Simulation summary

| Formula | Space group | Case | Theory | Magnetic moment of La [μB] | Relaxation volume [Å³] | Shortest La-Ti distance [Å] |
|---|---|---|---|---|---|---|
| Ti | P6_3/mmc | La_Ti | DFT-r2SCAN | 0 | 13.1 | 3.01 |